DFT results

PBEsol predicts that Ca$_2$TeSe (P4mm, no. 99) (33% unlike-species pairs, P4mm ordering) has a calculated density of 4.192 g/cm³, an average distance from each atom to its closest neighbor of 2.979 Å, a lattice parameter a of 4.320 Å and a c lattice constant of 24.34 Å.